Simulation summary

1. strontium chromate [P2<sub>1</sub>/c]: HSE06 with spin-orbit coupling where it matters, at 300 K HSE06 electron DOS mass 19.47 m₀
2. Ag<sub>2</sub>ZnSiO<sub>4</sub> [I-4]: HSE06 with spin-orbit coupling where it matters, at 300 K HSE06 electron DOS mass 0.36 m₀
3. Nd<sub>2</sub>ZnPtO<sub>6</sub> [P2<sub>1</sub>/c]: HSE06 with spin-orbit coupling where it matters, at 300 K (remark: without spin-orbit coupling) HSE06 electron DOS mass 1.99 m₀
4. Sm<sub>2</sub>HgO<sub>4</sub> [C2/m]: HSE06 with spin-orbit coupling where it matters, at 300 K (remark: without spin-orbit coupling) HSE06 electron DOS mass 1.32 m₀
5. normal spinel magnesium orthostannate: HSE06 with spin-orbit coupling where it matters, at 300 K HSE06 electron DOS mass 0.32 m₀
6. SrIn2O4 [Pnma], carriers: electrons: HSE06 with spin-orbit coupling where it matters, at 300 K HSE06 electron DOS mass 0.27 m₀
7. Sn8O8(TeO4)(SO4)7 [C2], carriers: electrons: HSE06 with spin-orbit coupling where it matters, at 300 K HSE06 electron DOS mass 0.87 m₀
8. HfSnO4 [Cmmm]: HSE06 with spin-orbit coupling where it matters, at 300 K HSE06 electron DOS mass 0.36 m₀
9. PrBi<sub>7</sub>Ti<sub>6</sub>O<sub>24</sub> [P1]: HSE06 with spin-orbit coupling where it matters, at 300 K (remark: without spin-orbit coupling) HSE06 electron DOS mass 1.61 m₀
10. Ba<sub>8</sub>Zr<sub>3</sub>Sb<sub>4</sub>O<sub>24</sub> [P-3m1], carriers: electrons: HSE06 with spin-orbit coupling where it matters, at 300 K HSE06 electron DOS mass 2.11 m₀
11. α-bismuth tetratitanate: HSE06 with spin-orbit coupling where it matters, at 300 K HSE06 electron DOS mass 2.37 m₀
12. Bi<sub>3</sub>InO<sub>6</sub> [Cmc2<sub>1</sub>]: HSE06 with spin-orbit coupling where it matters, at 300 K HSE06 electron DOS mass 0.67 m₀
13. Sr<sub>3</sub>Ga<sub>2</sub>O<sub>6</sub> [P2<sub>1</sub>/c], carriers: electrons: HSE06 with spin-orbit coupling where it matters, at 300 K HSE06 electron DOS mass 0.43 m₀
14. scheelite-type SrMoO4 [I41/a]: HSE06 with spin-orbit coupling where it matters, at 300 K HSE06 electron DOS mass 2.73 m₀
15. Sr<sub>2</sub>YSbO<sub>6</sub> [P2<sub>1</sub>/c]: HSE06 with spin-orbit coupling where it matters, at 300 K HSE06 electron DOS mass 0.41 m₀
16. AgZn<sub>2</sub>BO<sub>4</sub> [I-42m]: HSE06 with spin-orbit coupling where it matters, at 300 K HSE06 electron DOS mass 0.33 m₀
17. TiSn2O6 [P42/mnm]: HSE06 with spin-orbit coupling where it matters, at 300 K HSE06 electron DOS mass 1.05 m₀
18. double perovskite neodymium magnesium titanate: HSE06 with spin-orbit coupling where it matters, at 300 K (remark: without spin-orbit coupling) HSE06 electron DOS mass 2.20 m₀
19. delafossite AgInO2 [R-3m]: HSE06 with spin-orbit coupling where it matters, at 300 K HSE06 electron DOS mass 0.33 m₀
20. InOF [Pmn21]: HSE06 with spin-orbit coupling where it matters, at 300 K HSE06 electron DOS mass 0.30 m₀
21. Bi<sub>2</sub>Te<sub>2</sub>O<sub>7</sub> [C2/m]: HSE06 with spin-orbit coupling where it matters, at 300 K HSE06 electron DOS mass 1.28 m₀
22. ZrSn2O6 [P-31m]: HSE06 with spin-orbit coupling where it matters, at 300 K HSE06 electron DOS mass 0.39 m₀
23. SnGeO4 [I41md]: HSE06 with spin-orbit coupling where it matters, at 300 K HSE06 electron DOS mass 0.25 m₀
24. TaAsO<sub>4</sub> [Pnna]: HSE06 with spin-orbit coupling where it matters, at 300 K HSE06 electron DOS mass 1.98 m₀
25. Mg2TaN3 [Cmc21]: HSE06 with spin-orbit coupling where it matters, at 300 K HSE06 electron DOS mass 1.18 m₀
26. Sn<sub>6</sub>SiO<sub>8</sub> [F-43m]: HSE06 with spin-orbit coupling where it matters, at 300 K HSE06 electron DOS mass 1.21 m₀
27. clinopyroxene MgGeO3 [C2/c]: HSE06 with spin-orbit coupling where it matters, at 300 K HSE06 electron DOS mass 0.38 m₀
28. double perovskite barium magnesium tungstate: HSE06 with spin-orbit coupling where it matters, at 300 K HSE06 electron DOS mass 3.01 m₀
29. Ba<sub>2</sub>Si<sub>5</sub>N<sub>8</sub> [Pmn2<sub>1</sub>]: HSE06 with spin-orbit coupling where it matters, at 300 K HSE06 electron DOS mass 2.47 m₀